CsI₂F in P4/mmm, tetragonal by r²SCAN+rVV10 => shear modulus μ 6 GPa, Young's modulus 16 GPa
Nb₂PtTe₆ (niobium platinum telluride) in C2/m, monoclinic by r²SCAN+D4 => shear modulus μ 21 GPa, Young's modulus 53 GPa
Ca₂TiSnO₆ (calcium titanium tin oxide) in P2₁/c, monoclinic by r²SCAN => shear modulus μ 101 GPa, Young's modulus 254 GPa
SrGeF6 in R-3 by r²SCAN+rVV10 => shear modulus μ 11 GPa, Young's modulus 29 GPa
TiSn2 in Fddd by r²SCAN => shear modulus μ 38 GPa, Young's modulus 96 GPa
ZrTa₂C₃ (zirconium tantalum carbide) in P3̄m1, trigonal by r²SCAN => shear modulus μ 216 GPa, Young's modulus 523 GPa
BiMg₂GaN₄ (bismuth magnesium gallium nitride) in Pmn2₁, orthorhombic by r²SCAN => shear modulus μ 67 GPa, Young's modulus 171 GPa
Cs2AgInCl6 double perovskite in Fm-3m by r²SCAN => shear modulus μ 12 GPa, Young's modulus 32 GPa
CuHgSe2 in I-42d by r²SCAN => shear modulus μ 14 GPa, Young's modulus 38 GPa
In₃SbS₆ in P2₁/m, monoclinic by r²SCAN+rVV10 => shear modulus μ 13 GPa, Young's modulus 33 GPa
NaAsTe₂ in C2, monoclinic by r²SCAN+rVV10 => shear modulus μ 10 GPa, Young's modulus 27 GPa
Cd3(PO4)2 in P21/c by r²SCAN+rVV10 => shear modulus μ 31 GPa, Young's modulus 82 GPa